gas-phase reaction WOF4(PH3) → WOF4 + PH3; PBE0-D3(BJ); W-P bond distance to the departing ligand in the reactant complex: 2.951 Å; total Mayer-Wiberg bond order to the leaving ligand: 0.22; relaxed force constant of the cleaved bond, before cleavage: 36 N/m; QTAIM charge of the leaving ligand in the reactant: 0.12 e; electronic dissociation energy to unrelaxed fragments: 64 kJ/mol